Calculated properties

Calculations on a (11-20) film of BaRhTeO6 (about 8 Å thick (on the ordered crystal's own axes), with S for the outermost O) with r²SCAN yield a density of states within about 0.2 eV of the Fermi energy of 0.217 states/eV per atom, a spin polarisation in the vicinity of the Fermi level of 91.92 % and a maximum spin magnetic moment on a single atom of 0.221 μB.
With DFT-LDA, we obtain for the (110) surface of NiAu$_3$ (space group P4/mmm) (10.2 Å film) a density of states within about 0.2 eV of the Fermi energy of 0.872 states/eV per atom.
With vdW-DF-cx, we obtain for the (10$\bar{1}$0) surface of WNi$_3$ (space group P6$_3$/mmc) (8.7 Å film) a density of states within about 0.2 eV of the Fermi energy of 0.770 states/eV per atom.
With HSE, we obtain for Pt$_2$PdSi$_4$ (space group R$\bar{3}$m) a density of states within about 0.2 eV of the Fermi energy of 0.258 states/eV per atom.
With HSE, we obtain for the (110) surface of MgAu$_5$Cu$_4$ (space group P4/mmm) (9.0 Å film) (remark: doubtful) a density of states within about 0.2 eV of the Fermi energy of 0.180 states/eV per atom.
With rVV10, we obtain for In$_3$Se$_4$ (space group R$\bar{3}$m) a density of states within about 0.2 eV of the Fermi energy of 0.188 states/eV per atom.
Calculations on the (100) surface of Co6Pd (space group I4/mmm) (5.1 Å film) with vdW-DF (remark: doubtful: the cells may differ in a second way, such as a distortion that only some of them made, so their differences needn't come from the stated change) yield a density of states within about 0.2 eV of the Fermi energy of 1.104 states/eV per atom and a spin polarisation in the vicinity of the Fermi level of -73.04 %.
Calculations on the (010) surface of PtSeTe (space group P2$_1$/m) (3.9 Å film) with r²SCAN yield a density of states within about 0.2 eV of the Fermi energy of 0.639 states/eV per atom.